Au4Ba2Ga3Sn in P-4m2 / HSE06 hybrid DFT / mean density of states in a window of roughly ±0.4 eV centred on E_F 0.402 states/eV per atom
TaSi2 (tantalum disilicide) in P3_212, substitutional lutetium on the tantalum site, 1 in every 9 substituted / r2SCAN meta-GGA / mean density of states in a window of roughly ±0.4 eV centred on E_F 0.252 states/eV per atom
CHf3P in Cmcm / MS-PBEl / mean density of states in a window of roughly ±0.4 eV centred on E_F 0.363 states/eV per atom
Al2CuPd in P4/mmm / TM / mean density of states in a window of roughly ±0.4 eV centred on E_F 0.207 states/eV per atom
Al2C4Ta5Ti in P3m1, substitutional niobium on the titanium site, 1 in every 4 substituted / HISS / mean density of states in a window of roughly ±0.4 eV centred on E_F 0.196 states/eV per atom
Ca2PdAu in P4/mmm, neutral Au vacancy, 32-atom cell / optB88-vdW / mean density of states in a window of roughly ±0.4 eV centred on E_F 0.462 states/eV per atom
CHfRu3 in R-3m / DFT (PBEsol) / mean density of states in a window of roughly ±0.4 eV centred on E_F 0.326 states/eV per atom
ZrB2 (zirconium diboride) in P-3m1, substitutional molybdenum on the zirconium site, 1 in every 18 substituted / HSE06 hybrid DFT / mean density of states in a window of roughly ±0.4 eV centred on E_F 0.132 states/eV per atom
Pt4CuAl3 in C2/m / DFT (PBEsol) / mean density of states in a window of roughly ±0.4 eV centred on E_F 0.230 states/eV per atom
ordered Ta0.9375Nb0.0625 in Cmmm, substitutional titanium on the tantalum site (site 2 of 7), 1 in every 45 substituted / vdW-DF2 / mean density of states in a window of roughly ±0.4 eV centred on E_F 1.382 states/eV per atom
AsSn2Te in P-3m1 / rev-vdW-DF2 / mean density of states in a window of roughly ±0.4 eV centred on E_F 0.468 states/eV per atom
InNiSb in F-43m, neutral antimony-on-nickel antisite, 24 atoms/cell / HSE06 hybrid DFT (remark: doubtful) / mean density of states in a window of roughly ±0.4 eV centred on E_F 0.351 states/eV per atom
Sr2MnRh4Sb3 in P-4m2 / DFT-LDA (remark: not the ground state) / mean density of states in a window of roughly ±0.4 eV centred on E_F 0.704 states/eV per atom / spin polarization near the Fermi level -3.34 % / largest atomic spin magnetic moment 3.751 μ_B
CGeHfZr in P-6m2 / DFT-LDA / mean density of states in a window of roughly ±0.4 eV centred on E_F 0.369 states/eV per atom
Cr3Si2Ti3 in R32 / MS1 / mean density of states in a window of roughly ±0.4 eV centred on E_F 1.054 states/eV per atom
AlGa2Hf2 in Fdd2, neutral nitrogen at an interstitial site, 30 atoms/cell / r2SCAN meta-GGA / mean density of states in a window of roughly ±0.4 eV centred on E_F 0.373 states/eV per atom
Sr3ZnN in Pm-3m, neutral Zn vacancy, 35-atom cell / HISS / mean density of states in a window of roughly ±0.4 eV centred on E_F 0.551 states/eV per atom
Ag2CuNiO4 in P2/m / HSE06 hybrid DFT / mean density of states in a window of roughly ±0.4 eV centred on E_F 0.008 states/eV per atom / largest atomic spin magnetic moment 0.742 μ_B
Co7Ge6Hf4 in Im-3m, substitutional niobium on the hafnium site, 1 in every 8 substituted / DFT (PBEsol) / mean density of states in a window of roughly ±0.4 eV centred on E_F 0.564 states/eV per atom / spin polarization near the Fermi level 4.15 % / net spin magnetisation per cell 1.145 μ_B / largest atomic spin magnetic moment 0.171 μ_B
Hf5Si3 in P63/mcm / HSE12s / mean density of states in a window of roughly ±0.4 eV centred on E_F 0.372 states/eV per atom
PdAu5In2 in Pbam, Sn substituting for In, 1 in 8 / DFT (PBEsol) / mean density of states in a window of roughly ±0.4 eV centred on E_F 0.369 states/eV per atom
Mg3Pt12Ag in P4/mmm, neutral Pt vacancy (site 3 of 5), 32-atom cell / HISS / mean density of states in a window of roughly ±0.4 eV centred on E_F 0.565 states/eV per atom
HfNZr3 in Pm-3m / vdW-DF3-opt1 / mean density of states in a window of roughly ±0.4 eV centred on E_F 0.831 states/eV per atom
SrZrCu10 in Pmmm, Ag substituting for Cu (site 2 of 5), 1 in 20 / optB88-vdW / mean density of states in a window of roughly ±0.4 eV centred on E_F 0.542 states/eV per atom
Mn6Nb7 in R-3m / DFT (PBEsol) / mean density of states in a window of roughly ±0.4 eV centred on E_F 1.337 states/eV per atom / spin polarization near the Fermi level 7.21 % / largest atomic spin magnetic moment 0.366 μ_B
Bi2Hf3ZnZr3 in P31m, substitutional silicon on the bismuth site, 1 in every 12 substituted / HSE06 hybrid DFT / mean density of states in a window of roughly ±0.4 eV centred on E_F 0.445 states/eV per atom
TaW3S2Se6 in P3m1, N substituting for S (site 2 of 2), 1 in 6 / DFT-LDA / mean density of states in a window of roughly ±0.4 eV centred on E_F 0.255 states/eV per atom
Cu5ScSn2 in P4/mmm / r2SCAN meta-GGA / mean density of states in a window of roughly ±0.4 eV centred on E_F 0.315 states/eV per atom
Mg2Pd3Sb in C2/m / r2SCAN meta-GGA / mean density of states in a window of roughly ±0.4 eV centred on E_F 0.325 states/eV per atom
Ir8Pt in I4/mmm, neutral iridium vacancy (next to 11 Ir and 1 Pt), 27 atoms/cell / HSEsol / mean density of states in a window of roughly ±0.4 eV centred on E_F 0.743 states/eV per atom
CuIn4Ir in Fmmm / DFT-LDA / mean density of states in a window of roughly ±0.4 eV centred on E_F 0.513 states/eV per atom
La2Sc2Bi2P in I4/mmm, neutral La vacancy, 35-atom cell / optPBE-vdW / mean density of states in a window of roughly ±0.4 eV centred on E_F 0.853 states/eV per atom